Calculations on a pair made of a substitutional Au atom and a H interstitial in Si (charge -1, spin 1/2, about C1 symmetry, nucleus: Si with 4 Si at 2.36 to 2.37 Å, 7.72 Å from the atom with the most spin) with DD-PBE0 on HSE06 geometries yield a ∫(ρ↑ − ρ↓) dV over the atom's Voronoi cell of 0.032 electrons.